Simulation summary

We ran r²SCAN+rVV10 on BrC8K (Cmmm, orthorhombic) and found that its cell volume per atom is 14.3 Å3/atom.
When BeCs2Mn2Te4 (Ibam, orthorhombic) is calculated with r²SCAN+rVV10, the ρ_calc is 5.01 g cm⁻³, the ΔE vs. competing phases is 3 meV per atom and the cohesive energy per atom is 3.38 eV per atom.
When Br2Mn (Pnnm, orthorhombic) is calculated with r²SCAN+U+rVV10, the max. atomic moment is 4.54 Bohr magnetons, the magnetization is 0.00 T and the E(lowest non-FM order) − E(FM) is -28.4 meV per magnetic atom. Experimentally, Br2Mn (trigonal, P-3m1) has an ordered moment of 5 μB (for Mn, 1.35 K).
We ran PBE on Co2CrTi (Fm-3m, cubic) and found that its magnetization M is 1.02 μB per atom.
We ran r²SCAN+U on Fr2CoO3 (Cm) and found that its magnetization M is 0.00 μB per atom.
We ran r²SCAN+U on Fe2Mo3O12 (Pm, monoclinic) and found that its max. atomic moment is 4.01 Bohr magnetons, its magnetization is 0.00 T and its E(lowest non-FM order) − E(FM) is -4 meV per magnetic atom. In the lab, Fe2Mo3O12 (monoclinic, P21/c) shows an ordered moment of 4.34 μB (for Fe, 2 K, average over the Fe sites, powder neutron diffraction).
When Ga3MnO6 (C2/m, monoclinic) is calculated with r2SCAN, the magnetization M is 0.00 μB per atom.
We ran r2SCAN on BCsF4 (Pnma, orthorhombic) and found that its magnetization M is 0.00 μB per atom.
When AgAuS (Cmcm, orthorhombic) is calculated with HSE06+D3, the ΔEf is -0.05 eV per atom.
We ran r²SCAN+U+rVV10 on Cl12Mn7 (R-3m, rhombohedral) and found that its ρ_calc is 3.12 g cm⁻³ and its ΔE vs. competing phases is 47 meV per atom.
We ran r2SCAN on wurtzite BeO and found that its band gap temperature coefficient near 300 K at fixed lattice (r2SCAN phonons) is -0.401 meV/K.
We ran HSE06+D3 on Hg2Na2Te3 (I213, cubic) and found that its magnetization M is 0.00 μB per atom.
When PbS13Sn2 (Cm, monoclinic) is calculated with r²SCAN+rVV10, the ΔEf is -0.18 eV per atom.
When AgF6KRb2 (P21/c, monoclinic) is calculated with r2SCAN, the reaction energy for F2 evolution is 2.99 eV per molecule and the mass loss as F2 in the first decomposition step is 4.4 %.
When Pd5Br2Cl8 (C2/m) is calculated with HSE06, the calculated direct gap Eg^dir is 2.08 eV.
We ran G0W0@r²SCAN (with r²SCAN's spin-orbit coupling added) on IKO4 (I41/a, tetragonal) and found that its calculated minimum direct band gap (G0W0+SOC) is 5.85 eV and its lowest direct bandgap relative to the fundamental bandgap (one-shot GW with spin-orbit interaction) is 0.00 eV.